ZnHgSeTe in R3m was studied in DFT-PBEsol (remark: doubtful), where its shear modulus (Hill average) equals 18.45 GPa, its Young's modulus (Hill average) equals 49.39 GPa, its elastic constant C11 equals 79.28 GPa, its elastic constant C12 equals 38.39 GPa, its elastic constant C13 equals 33.48 GPa and its elastic constant C33 equals 89.15 GPa.
Within DFT-PBE, ZnSiN2 in P3m1 is found to have a shear modulus (Hill average) of 91.84 GPa, a Young's modulus (Hill average) of 232.8 GPa, an elastic constant C11 of 301.1 GPa, an elastic constant C12 of 113.0 GPa, an elastic constant C13 of 76.71 GPa and an elastic constant C33 of 365.3 GPa.
Within DFT-PBEsol, intermetallic Ti4NbRu5 in P4/m is found to have a shear modulus (Hill average) of 111.7 GPa, a Young's modulus (Hill average) of 290.0 GPa, an elastic constant C11 of 399.7 GPa, an elastic constant C12 of 178.8 GPa, an elastic constant C13 of 140.7 GPa and an elastic constant C33 of 434.6 GPa.
LaSi2NbO8 in I-4m2 was studied in MACE-MPA-0 (machine-learned potential), where its shear modulus (Hill average) equals 54.73 GPa, its Young's modulus (Hill average) equals 147.6 GPa, its elastic constant C11 equals 268.5 GPa, its elastic constant C12 equals 46.76 GPa, its elastic constant C13 equals 123.0 GPa and its elastic constant C33 equals 417.1 GPa.
GaIn3As3P in Amm2 was studied in DFT-PBEsol, where its shear modulus (Hill average) equals 29.68 GPa, its Young's modulus (Hill average) equals 76.45 GPa, its energy of mixing from In3GaP4 and In3GaAs4 in the Amm2 structure equals 15.54 meV/atom, its Poisson's ratio (Hill average) equals 0.288, its Vickers hardness (empirical estimate) equals 4.482 GPa and its longitudinal speed of sound in a polycrystal equals 4.323 km/s.
Within EAM (force field), L10 PdAg is found to have a shear modulus (Hill average) of 39.83 GPa, a Young's modulus (Hill average) of 109.5 GPa, a highest zone-centre vibration of the computed cell of 197.4 cm⁻¹, an energy of mixing from Ag and Pd in the Fm-3m structure of 76.51 meV/atom, a Poisson's ratio (Hill average) of 0.374 and a longitudinal speed of sound in a polycrystal of 4.181 km/s.
ordered Ga0.2Al0.8As in Imm2 was studied in MACE-MPA-0 (machine-learned potential), where its shear modulus (Hill average) equals 34.84 GPa and its Young's modulus (Hill average) equals 91.38 GPa.
Within DFT-PBE, ordered Ga0.2Al0.8N in R3m is found to have a shear modulus (Hill average) of 116.4 GPa, a Young's modulus (Hill average) of 289.9 GPa, an elastic constant C11 of 382.9 GPa and an elastic constant C12 of 110.4 GPa.
Within PET-OMat-S (machine-learned potential), Sn3Fe6SiGe2 in P3m1 is found to have a shear modulus (Hill average) of 58.81 GPa, a Young's modulus (Hill average) of 149.0 GPa, a highest zone-centre vibration of the computed cell of 324.1 cm⁻¹ and an energy of mixing from Fe2SnGe and Fe2SnSi in the P-6m2 structure of -5.153 meV/atom.
Ga4In2P3As3 in Cm was studied in GFN1-xTB (tight binding), where its shear modulus (Hill average) equals 31.01 GPa, its Young's modulus (Hill average) equals 80.55 GPa, its highest zone-centre vibration of the computed cell equals 342.4 cm⁻¹, its energy of mixing from In2PAs and Ga2PAs in the Cm structure equals -150.9 meV/atom, its Poisson's ratio (Hill average) equals 0.299 and its Vickers hardness (empirical estimate) equals 4.683 GPa.
Within Stillinger-Weber (force field), ordered ZnSe0.5Te0.5 in Pmn21 is found to have a shear modulus (Hill average) of 32.13 GPa and a Young's modulus (Hill average) of 84.52 GPa.
Within PET-OMat-S (machine-learned potential), RuCo2NiSi8 in Cmmm is found to have a shear modulus (Hill average) of 42.96 GPa, a Young's modulus (Hill average) of 118.2 GPa, a Poisson's ratio (Hill average) of 0.376, a longitudinal speed of sound in a polycrystal of 6.505 km/s, a transverse speed of sound in a polycrystal of 2.901 km/s and an elastic Debye temperature of 408.1 K.